compound & symmetry & system & functional & remark & result \\
\hline
Sb2Te3 & Pnma, orthorhombic & nanosheet, thickness of 2 layers & PBE+D3 & - & electron affinity 4.2 eV \\
In2AlN3 & Cm & neutral N vacancy (site 4 of 6), 24-atom cell, from the pure elements & DFT-PBE & doubtful: it includes the strain energy of another functional's geometry & defect formation energy 1.2 eV \\
monoclinic Co3Se4(001) & - & 5.3 Å thin film & DFT-PBEsol & - & density of states within about 0.2 eV of the Fermi level 0.864 states/eV per atom; spin polarisation near the Fermi level -7.41 %; largest spin moment on one atom 0.478 μB \\
Cd2HgSeTe2 & P3m1, trigonal & - & DFT-r2SCAN & - & theoretical gap between filled and empty levels 0.122 eV \\